We ran DFT-r2SCAN on Ta₂W₃N₅ (Cm, monoclinic) (+3% biaxial strain in the (010) plane) (remark: doubtful) and found that its E(ε) − E(0) is 44.52 meV atom⁻¹.
When a freestanding sheet of GeBi₂Te₄ (+1% uniaxial strain along a shortest lattice vector) is calculated with DFT-PBEsol, the E(ε) − E(0) is 0.474 meV atom⁻¹ and the uniaxial stress (tension positive) is 0.804 N/m.
When Mg₃CdO₄ (Pm3̄m, cubic) (-2% biaxial strain in the (001) plane) is calculated with DFT-PBEsol, the E(ε) − E(0) is 8.416 meV atom⁻¹ and the average in-plane stress (σ_xx + σ_yy)/2 (tensile > 0) is -6.407 GPa.
We ran MACE-MPA-0+D3(BJ) (machine-learned potential) on Ga₅AlAs₆ (Cm, monoclinic) (+1.5% biaxial strain in the (001) plane) and found that its E(ε) − E(0) is 4.939 meV atom⁻¹ and its average in-plane stress (σ_xx + σ_yy)/2 (tensile > 0) is 2.249 GPa.
We ran DFT-PBE on Cd₂SeTe (P3m1, trigonal) (-3% biaxial strain in the (0001) plane) and found that its E(ε) − E(0) is 14.02 meV atom⁻¹ and its average in-plane stress (σ_xx + σ_yy)/2 (tensile > 0) is -2.280 GPa.
We ran DFT-PBE on rhombohedral BaTiO3 (R3m) (-1% biaxial strain in the (0001) plane) and found that its E(ε) − E(0) is 2.680 meV atom⁻¹ and its average in-plane stress (σ_xx + σ_yy)/2 (tensile > 0) is -2.954 GPa.
We ran DFT-PBEsol on LiAg₃O₂ (Ibam, orthorhombic) (+1.5% biaxial strain in the (001) plane) and found that its E(ε) − E(0) is 2.220 meV atom⁻¹ and its average in-plane stress (σ_xx + σ_yy)/2 (tensile > 0) is 1.944 GPa.
When HfTi₃O₈ (C2/m, monoclinic) (+2.25% shear strain between [100] and [010]) is calculated with CHGNet 0.3.0 (machine-learned potential), the E(ε) − E(0) is 1.549 meV atom⁻¹ and the shear component of the stress tensor is 1.994 GPa.
When Cu₈O₃S (P4̄2m, tetragonal) (+2% uniaxial strain along [110], other dimensions held) is calculated with DFT-PBEsol (remark: doubtful), the E(ε) − E(0) is 1.673 meV atom⁻¹.
When SrCu₂O₃ (Cmmm, orthorhombic) (-1.2% biaxial strain in the (010) plane) is calculated with PET-MAD-S 1.6 (machine-learned potential), the E(ε) − E(0) is 2.202 meV atom⁻¹ and the average in-plane stress (σ_xx + σ_yy)/2 (tensile > 0) is -2.259 GPa.
We ran PET-OMAD-S (machine-learned potential) on Si₂GeO₆ (C222, orthorhombic) (-2.4% biaxial strain in the (001) plane) and found that its E(ε) − E(0) is 5.798 meV atom⁻¹ and its average in-plane stress (σ_xx + σ_yy)/2 (tensile > 0) is -2.634 GPa.
When B20 CoGe (P2₁3, cubic) (+1.8% shear strain between [001] and [110]) is calculated with DFT-PBEsol, the E(ε) − E(0) is 1.160 meV atom⁻¹ and the shear component of the stress tensor is 1.736 GPa.
We ran SCAN on WMo₂ (P3̄m1, trigonal) (-1% biaxial strain in the (0001) plane) (remark: doubtful) and found that its E(ε) − E(0) is 4.907 meV atom⁻¹.
When BaSrZr2O6 (Cmcm) (+1.6% biaxial strain in the (001) plane) is calculated with MACE-MPA-0 (machine-learned potential), the E(ε) − E(0) is 6.603 meV atom⁻¹ and the average in-plane stress (σ_xx + σ_yy)/2 (tensile > 0) is 4.402 GPa.
When Ga₃P₂As (P4̄m2, tetragonal) (+1.5% uniaxial strain along [100]) is calculated with GFN1-xTB (tight binding), the E(ε) − E(0) is 1.468 meV atom⁻¹ and the uniaxial stress (+ tensile, − compressive) is 1.355 GPa.
We ran DFT-PBEsol on Ga₂InAsSb₂ (I4̄m2, tetragonal) (+3% shear strain between [001] and [110]) (remark: doubtful) and found that its E(ε) − E(0) is 1.632 meV atom⁻¹.